DFT results

Calculations on a surface Si atom (bonded to 3 Si, and to C of the adsorbate; 0.2 Å below the adsorbate-free surface's top heavy atom) beside reacted AlMe2Cl (split into CH3AlCl (on Si) and CH3 (on Si)) on bare (100)-oriented silicon surface with asymmetric dimers in a primitive (2×2) pattern (coverage 0.85 × 10¹⁴ cm⁻²) with r2SCAN+rVV10 (remark: other products may be lower) yield a shortest Si–Si bond length of 2.37 Å, a maximum Si–Si bond length of 2.41 Å and a Si–C(ads) bond length of 1.88 Å.